Task: estimate the r²SCAN result for the Y₂FeC₂(001) surface [C2/m, monoclinic] (slab thickness = 11.3 Å) (remark: doubtful).
Answer: E_surf 1.94 J m⁻²

Q: What does r²SCAN give for the (010) surface of La2YIn3Te6 [C2/m] (20.0 Å film)?
A: The E_surf is 0.50 J m⁻².